Computed values

Formula  Space group  Method  E_f [eV atom⁻¹]
Sn3C  P6_3mc  r2SCAN meta-GGA  0.59